- SrMg2Rh (space group R3m), (11-20) surface, 4.6 Å film: DFT-HSE06 density of states N(E) averaged over approximately EF ± 0.2 eV 0.422 states/eV per atom